{"compound": "AlMg₃Pd₄", "space_group": "#123", "system": "P4/mmm atomic arrangement with 33% mixed pairs", "method": "PBEsol", "remark": "doubtful", "ΔE vs. Im3̄m order [meV atom⁻¹]": -7.389}
{"compound": "GeSe", "space_group": "#221", "method": "r²SCAN", "ΔEf [eV/atom]": 0.30, "measured": "GeSe (Pnma): formation enthalpy = -50.3 kJ/mol (298.15 K)"}
{"compound": "C14H8Se2", "space_group": "Pbca", "method": "HSE06+D3", "calculated Eg [eV]": 3.43}
{"compound": "AgBaPTe₄", "space_group": "#82", "method": "MGGAC", "directional harmonic mean hole mass ⟨1/mh*⟩⁻¹ [m₀]": 0.609, "median optical transition energy E_med [eV]": 4.657}